- gaseous Al2Me6, name: trimethylaluminium dimer: ωB97M-V//ωB97X-D3(BJ) root-mean-square radius of the orbital occupied by the excess electron in the rearranged anion 2.1 Å
- gaseous InMe2(dmae), name: (2-dimethylaminoethoxo)dimethylindium: ωB97M-V//ωB97X-D3(BJ) (remark: the ion is at best metastable) root-mean-square radius of the orbital occupied by the excess electron in the rearranged anion 2.2 Å
- gaseous Al(C5Me5)Me2, name: dimethyl(pentamethylcyclopentadienyl)aluminium: ωB97M-V//ωB97X-D3(BJ) (remark: the ion is at best metastable) root-mean-square radius of the orbital occupied by the excess electron in the rearranged anion 2.5 Å